Calculations on Co2GaAl [Fm-3m] with r2SCAN meta-GGA yield a compression modulus of 178 GPa.